Within GGA-PBEsol, ZnCdAs2O7 (Cc) (remark: doubtful: the cell and its end members may not have kept one structure) is found to have an energy of mixing from Zn2As2O7 and Cd2As2O7 in the C2/c structure of 9.360 meV/atom.